{"compound": "regular Si-Si bond with added H and F near the interface of SiO2 on Si(001) (model 3)", "system": "1.6 Å into the Si from interface 1", "method": "DFT-r2SCAN", "remark": "one site in one model; its depth differs with its charge; this method missed its lab check", "Si-H bond length (charge state 0) [Å]": 1.490, "harmonic Si-H stretch wavenumber (charge state 0) [cm-1]": 2149, "anharmonic Si-H stretch wavenumber (charge state 0) [cm-1]": 2071, "harmonic Si-D stretch wavenumber (charge state 0) [cm-1]": 1547, "anharmonic Si-D stretch wavenumber (charge state 0) [cm-1]": 1506}
{"compound": "C vacancy with added 4 H near the interface of nitrided SiO2 on the polar faces of 4H-SiC", "system": "3.8 Å into the 4H-SiC from interface 1, the Si face, (0001), of 4H-SiC against nitrided SiO2", "method": "DFT-r2SCAN", "remark": "one site in one model; this method missed its lab check", "Si-H bond length (charge state 0) [Å]": 1.443, "harmonic Si-H stretch wavenumber (charge state 0) [cm-1]": 2493, "anharmonic Si-H stretch wavenumber (charge state 0) [cm-1]": 2443, "harmonic Si-D stretch wavenumber (charge state 0) [cm-1]": 1794, "anharmonic Si-D stretch wavenumber (charge state 0) [cm-1]": 1767}
{"compound": "near-interface N–H complex (N on the Si site) in Si3N4/Si(001)", "system": "9.0 Å into the Si from interface 2", "method": "DFT-r2SCAN", "remark": "one site in one model; the passivant doesn't stay bonded at the defect; this method missed its lab check", "Si-H bond length (charge state 0) [Å]": 1.475, "harmonic Si-H stretch wavenumber (charge state 0) [cm-1]": 2248, "anharmonic Si-H stretch wavenumber (charge state 0) [cm-1]": 2160, "harmonic Si-D stretch wavenumber (charge state 0) [cm-1]": 1618, "anharmonic Si-D stretch wavenumber (charge state 0) [cm-1]": 1573}